Simulation summary

r²SCAN predicts that the Mo(110)/Mo2O5/Mo(110) heterostructure with bcc Mo and a melt-and-quench Mo2O5 layer of about 7 Å (the lowest in energy of 3 small samples, listed from the bottom up, close-packed rows parallel) (remark: this method missed its lab check; a learned potential made the glass; the film has reacted with the leads) has a W_sep,rigid at the weakest cut of 2.76 J m-2, a relaxed work of separation at the weakest rigid cut of 1.41 J m-2, a W_sep (rigid), lower Mo to Mo2O5 of 8.98 J m-2 and a rigid W_sep between the Mo2O5 and the upper Mo of 6.87 J m-2. r²SCAN gives an Ru atom inserted into amorphous TiO2 (mean over cells' lowest sites) (remark: not checked against measurements; a learned potential made the glass; a charge between them is left out, as it didn't stay on the guest) a (2+/0) thermodynamic transition level above the valence band edge of 2.62 eV. r2SCAN+rVV10//rev-vdW-DF2 gives cyclo[CH2CH2CH2CH2CH2CH] adsorbed on the Si-terminated (112) surface of tetragonal MoSi2 (remark: the same calculation in rev-vdW-DF2 missed its lab check) a formation energy (reference species: CH4(g), H2(g)) of 3.62 eV. ωB97M-V//r2SCAN+rVV10 gives BiPh3 adsorbed on α-cristobalite SiO2(101) with 4.9 single silanols per nm² (coverage 0.61 per nm², intact) (remark: the same calculation in r2SCAN+rVV10 missed its lab check) an Ead (negative values indicate attraction to the surface) of -1.18 eV. HSE06 ΔSCF predicts that an O atom (bonded to 1 Al at 1.74 Å, 1 Ga at 1.85 Å and 1 Zn at 2.01 Å; 4.0 Å from the defect's centre; 1.1 Å into the amorphous InGa3Zn2O8 from the interface) at an O vacancy with added 2 H (charge +4; 1.1 Å into the amorphous Al2O3 from the interface) in a stack of amorphous Al2O3 film on amorphous InGa3Zn2O8 (remark: atoms' shifts narrowly missed their lab check; one small model of the interface; includes a wider rearrangement of the stack; atoms move off their sites; the passivant doesn't stay bonded at the defect) has an O 1s binding energy shift with respect to the same atom without the defect of 1.16 eV. LC-ωPBE-D3(BJ)/SMD//B3LYP-D4 predicts that the aqueous oxidation of the Si-Si bond of Si(OH)-Si under the dimer of a nine-atom cage cut from Si(100) and capped with H (a cluster model of silicon) by HO2⁻ (3 further explicit waters, etchant at 1 mol/L, multistep oxidation) (remark: this method missed its lab check) has a reactant-complex free energy at 25 °C, referenced to the free reactants of -17.1 kJ/mol, a ΔG_TS1 relative to the sum of the isolated reactants (Si–O bond making, T = 25 °C) of 19.9 kJ/mol, a Gibbs free energy of the intermediate (adduct) relative to the separated reactants at 25 °C of 8.8 kJ/mol, a ΔG(25 °C) for separated reactants → TS2 (Si–Si and O–O cleavage with Si–O formation and H transfer) of 41.0 kJ/mol and a Gibbs free energy change from the separated reactants to the product complex at 25 °C of -506.6 kJ/mol. HSE06 on r2SCAN+rVV10 geometries gives a free-standing (101) slab of polar orthorhombic (Pca21) HfO2 with 8 cation layers (polar axis c, with 2 × (OH⁻ added on the positive face and H⁺ added on the negative face) per 36 Å² cell) (remark: not checked against measurements) an energy of the parent bulk crystal relative to the bulk monoclinic (P21/c) phase of 72.4 meV per cation. scalar-relativistic Hartree-Fock gives an isolated pair of neutral Si and Hf atoms (lowest electronic state found, relative to the separate atoms) (remark: not checked against measurements) an interatomic potential at 0.25 Å of 9480.5 eV, an interatomic potential at 0.3 Å of 6004.7 eV, an interatomic potential at 0.35 Å of 4005.1 eV, an interatomic potential at 0.4 Å of 2785.1 eV, an interatomic potential at 0.45 Å of 1988.1 eV and an interatomic potential at 0.5 Å of 1438.1 eV. HSE predicts that a Sn vacancy in rutile SnO2 (P42/mnm) (charge -1, spin 1/2, about C1 symmetry, nucleus: O with 1 O at 1.31 Å and 2 Sn at 2.25 to 2.26 Å, 1.31 Å from the atom with the most spin) (remark: the state is in doubt) has a PAW-sphere p spin population of the atom of 0.281 electrons. scalar-relativistic PBE0 predicts that an isolated pair of neutral Co and Ba atoms (lowest electronic state found, relative to the separate atoms) (remark: not checked against measurements) has an interatomic potential at 0.3 Å of 9130.5 eV, an interatomic potential at 0.35 Å of 6129.4 eV, an interatomic potential at 0.4 Å of 4298.4 eV, an interatomic potential at 0.45 Å of 3041.6 eV, an interatomic potential at 0.5 Å of 2165.7 eV and an interatomic potential at 0.6 Å of 1174.2 eV. transition-state theory on rev-vdW-DF2//r2SCAN+rVV10 gives the reaction O-H* + MoO2Cl2 → O-MoOCl2(OH)* at a full inhibitor layer of acetic acid (bound by AcOH + OH* → C2H3O2* + H2O; 3.9 per nm²), less one molecule per cell, on amorphous Ta2O5 with 4.7 OH/nm² (1.27 nm² cell, gas at 10 Pa) (remark: not checked against measurements; from a constrained structure, not a true saddle; one patch of a glass that a learned potential made; the slab has a lower form; with estimated vibrations) a log10 of the rate constant from the adsorbed state in s⁻¹ at 400 °C of 1.9. r²SCAN gives polar orthorhombic Hf0.5Zr0.5O2 (space group 29) with cation-site Gd at 6.25% and compensating O vacancies on 1.56% of the O sublattice ((001) film at 0% biaxial strain, one quasi-random Hf15Zr15Gd2O63 cell) (remark: not checked against measurements) an a of 5.284 Å, a b lattice parameter of 5.070 Å and a lattice parameter c of 5.110 Å. Measurements on Ge (Fd-3m) find a defect level above the valence band of 330 meV, or 0.33 eV (single crystal, for Cu, acceptor, -/-- transition). r²SCAN gives a Cu substitutional in diamond-cubic Ge (Fd-3m) (in its lowest form at each charge) (remark: the spin is unsure) a (-/2-) thermodynamic transition level above the valence band edge of 0.26 eV, a d(ET − EV)/dp, -1/-2 level of 14 meV/GPa and a shift per unit pressure of the (-1/-2) trap depth measured from the conduction band edge, EC − ET of 32 meV/GPa. HSE gives oxygen vacancy (V_O) close to the interface between amorphous Al2O3 and amorphous InGaZn4O7 (6.7 Å into the amorphous InGaZn4O7 from interface 2, at a site bonded to 1 Ga + 1 In + 1 Zn) (remark: one site in one model; a metastable level; the glass itself may hold the carrier; not converged with the cell's size; a lower structure may be missing; this method missed its lab check) an unrelaxed trap level (+2 → +1, initial-state geometry) above the valence band top of amorphous InGaZn4O7 of 2.81 eV, an ionic relaxation energy in charge state +1 after a vertical transition from charge state +2 of 0.72 eV, an unrelaxed trap level (+1 → +2, initial-state geometry) above the valence band top of amorphous InGaZn4O7 of 1.00 eV, an ionic relaxation energy in charge state +2 after a vertical transition from charge state +1 of 1.09 eV and a mass-weighted atomic displacement on charge capture or emission, ΔQ (+2/+1) of 5.4 amu^½ Å. r2SCAN-D4//ωB97X-D3(BJ) gives the gas-phase electron-impact dissociative ionization WBr4 + e⁻ → Br⁺ + WBr3 + 2e⁻ (remark: not checked against measurements) a minimum energy thermochemically required for the reaction at 0 K of 15.30 eV. r2SCAN+rVV10 predicts that an adatom of Pd on free-standing monolayer PdS2 (pentagonal) (remark: not checked against measurements) has a binding energy of the free neutral atom to the sheet (positive if bound) of 2.72 eV.